{"formula": "wurtzite GaN", "sg": "P63mc", "case": "Y on Ga's site, charge 0, atom: N with 3 Ga at 1.91 to 1.92 Å and 1 Y at 2.18 Å, 2.2 Å from the defect", "xc": "r²SCAN ΔSCF", "remark": "such values missed their lab check", "N 1s BE shift vs. pristine crystal [eV]": -0.58, "initial-state contribution to the N 1s core-level shift relative to the perfect crystal [eV]": -0.66, "final-state contribution to the N 1s core-level shift relative to the perfect crystal [eV]": 0.08}
{"formula": "hydroxylated (-111) surface of monoclinic HfO₂ with 2.3 terminal and 2.3 bridging OH groups per nm²", "case": "N atom (in C6H18N3Zr; bonded to 2 C and Zr) of the adsorbed product of the step O-H* + Zr(NMe2)4 → O-Zr(NMe2)3* + HNMe2, adsorbed at an areal density of 0.76/nm²", "xc": "r²SCAN ΔSCF on r²SCAN+rVV10 geometries", "remark": "not checked against measurements; the product may have lower forms", "N 1s binding energy shift with respect to N bound to 2 C and one Zr in gas-phase TDMAZr [eV]": -0.14, "ΔE_initial(N 1s) relative to N bonded to 2 C and Zr in Zr(NMe₂)₄(g) [eV]": 0.72, "final-state (screening) part of the N 1s shift (relative to N bonded to 2 C and Zr in gaseous Zr(NMe2)4) [eV]": -0.86}
{"formula": "clean Rh(111) surface", "case": "N atom (in C2CoNO3; bonded to O and Co) of reacted Co(CO)3(NO) (split into C2CoNO3 (on Rh) and CO (on Rh)), adsorbed at an areal density of 1.01/nm²", "xc": "r²SCAN ΔSCF on r²SCAN+rVV10 geometries", "remark": "not checked against measurements; other products may be lower", "XPS chemical shift of N 1s vs. N bonded to O and Co in the free Co(CO)₃(NO) molecule, corrected by adding the adsorbate-free surface's work function [eV]": -3.24, "initial-state part of the N 1s shift (relative to N bonded to O and Co in gaseous Co(CO)3(NO), after adding the adsorbate-free surface's work function) [eV]": -0.09, "final-state (screening) part of the N 1s shift (relative to N bonded to O and Co in gaseous Co(CO)3(NO), after adding the adsorbate-free surface's work function) [eV]": -3.15}
{"formula": "amorphous SiO₂ after drying, with 1.4 free OH/nm² and exposed, strained Si centers", "case": "N atom (bonded to H and 2 Si, and to Si of the surface) of intact adsorbed SiMe3(NHSiMe3), adsorbed at an areal density of 0.69/nm²", "xc": "PBEsol ΔSCF on r²SCAN+rVV10 geometries", "remark": "not checked against measurements; one small patch, and a learned potential made the glass; the surface is metastable, as it has a lower form", "core-level N 1s binding-energy shift (relative to N bonded to H and 2 Si in gaseous SiMe3(NHSiMe3)) [eV]": 2.13}
{"formula": "beta-Si3N4", "sg": "P63/m", "case": "Ag on Si's site, charge -3, atom: N with 2 Si at 1.62 Å and 1 Ag at 2.24 Å, 2.2 Å from the defect", "xc": "PBEsol ΔSCF on r²SCAN geometries", "remark": "such values missed their lab check", "N 1s core-level shift relative to the same site in the perfect crystal [eV]": -3.41, "ΔE_B(N 1s) relative to the perfect-crystal N site average [eV]": -3.69}
{"formula": "CoSi₂(111) (bare, Si-Co-Si termination)", "case": "N atom (in C6H18N3Si; bonded to 2 C and Si) of reacted SiH(NMe2)3 (split into C6H18N3Si (on Co and Si) and H (on Co)), adsorbed at an areal density of 0.91/nm²", "xc": "RPBE ΔSCF on r²SCAN+rVV10 geometries", "remark": "not checked against measurements; other products may be lower; the hole is probably overscreened in this small cell", "N 1s core-level shift relative to N bonded to 2 C and Si in gas-phase SiH(NMe2)3, with the work function of the adsorbate-free surface added [eV]": 0.36}
{"formula": "amorphous InGaZnO4 with 6.9 OH per nm²", "case": "N atom (bonded to 2 C and Ti, and to Ga of the surface) of intact adsorbed Ti(NMe2)4, coverage 0.86 per nm²", "xc": "r²SCAN ΔSCF on r²SCAN+rVV10 geometries", "remark": "not checked against measurements; one small patch, and a learned potential made the glass; the surface is metastable, as it has a lower form", "N 1s BE shift (ref. N bonded to 2 C and Ti in TDMAT gas) [eV]": 0.42, "initial-state part of the N 1s shift (relative to N bonded to 2 C and Ti in gaseous Ti(NMe2)4) [eV]": 1.25, "final-state (screening) part of the N 1s shift (relative to N bonded to 2 C and Ti in gaseous Ti(NMe2)4) [eV]": -0.83}
{"formula": "bare wurtzite ZnO(10-10) surface", "case": "N atom (in C9H24HfN3; bonded to 2 C and Hf) of the adsorbed product of the step Hf(NEtMe)4 → Hf(NEtMe)3* + NEtMe*, adsorbed at an areal density of 0.75/nm²", "xc": "r²SCAN ΔSCF on r²SCAN+rVV10 geometries", "remark": "not checked against measurements; the product may have lower forms", "E_B(N 1s) − E_B(N 1s of N bonded to 2 C and one Hf in gaseous TEMAH) [eV]": 0.05, "N 1s binding energy shift excluding final-state screening, with respect to N bonded to 2 C and Hf in gas-phase TEMAHf [eV]": 0.98, "screening part of the N 1s CLS (ref. N bonded to 2 C and Hf in TEMAH gas) [eV]": -0.93}